Simulation summary

Crystal	Space group	Theory	Result
orthorhombic K$_{2}$Pd$_{3}$Se$_{4}$	Fddd, orthorhombic	r²SCAN+rVV10	electron effective mass 0.75 m_e
tetragonal EuBi(PO$_{4}$)$_{2}$	I$\bar{4}$m2, tetragonal	r2SCAN	site moments (Eu) 5.97 μB
triclinic C$_{10}$H$_{10}$Br$_{4}$I$_{2}$N$_{2}$O$_{2}$U	P$\bar{1}$, triclinic	r²SCAN+rVV10	mean Bader basin volume (Br) 40.8 Å³
monoclinic Pt$_{2}$Cu$_{3}$Ga	C2/c, monoclinic	r2SCAN	formation energy -0.28 eV/atom
orthorhombic Y$_{2}$P	Pnma, orthorhombic	r2SCAN	field gradient Vzz (P) 2.46 ×10²¹ V/m²; field gradient's asymmetry (P) 0.49
orthorhombic MgSnAsP	I2$_{1}$2$_{1}$2$_{1}$, orthorhombic	r²SCAN+rVV10	elastic constant (C11) 79.2 GPa; elastic constant (C12) 46.8 GPa; elastic constant (C13) 48.7 GPa; elastic constant (C22) 85.6 GPa; elastic constant (C23) 49.0 GPa; elastic constant (C33) 80.0 GPa
tetragonal Ti$_{4}$NbGe$_{3}$	I4/mcm, tetragonal	r2SCAN	shear modulus 74.1 GPa; Young's modulus 191 GPa; Poisson ratio 0.28; density 6.47 g/cm³; hydrostatic bulk modulus 146 GPa; universal anisotropy index 0.87
triclinic La$_{2}$CoGa$_{2}$	P$\bar{1}$, triclinic	r2SCAN	bulk modulus 53 GPa